First-principles data

| Compound | Case | Theory | Remark | Vacuum level difference between the polar faces (positive minus negative) [eV] |
|---|---|---|---|---|
| substrate-free HfO₂ film with a thickness of 8 cation layers, cut parallel to the (011) plane of the polar Pca21 crystal | c-axis polarization, substitution of 2 Cl for one O on both sides of the slab (1 per side, cell area 37 Å²) | LDA on r2SCAN+rVV10 geometries | not checked against measurements; it may have no barrier to the lower form; only metastable | -1.23 |
| substrate-free Hf₀.₅Zr₀.₅O₂ film with a thickness of 6 cation layers, cut parallel to the (001) plane of the polar Pca21 crystal | polarization along c, alternating Hf and Zr planes, 1 Cl⁻ adsorbed on the positive surface and as many H⁺ on the negative surface per 26 Å² cell | r2SCAN+rVV10 | not checked against measurements; sensitive to the arrangement of H | 0.40 |
| substrate-free ZrO₂ film with a thickness of 8 cation layers, cut parallel to the (101) plane of the polar Pca21 crystal | polar axis: c, adsorbed H₂O: 5 per face, cell area: 37 Å² | LDA on r2SCAN+rVV10 geometries | not checked against measurements; it may have no barrier to the lower form; some molecules are loosely bound and turn easily; sensitive to the arrangement of H; only metastable | -3.46 |
| freestanding AlN thin film with (0001) orientation and 6 cation layers derived from the wurtzite structure (P63mc) | uncovered surfaces | PBEsol on r2SCAN+rVV10 geometries | not checked against measurements; unsure, as the film's gap is nearly or fully closed in r2SCAN+rVV10; it may have no barrier to the lower form; only metastable | -1.85 |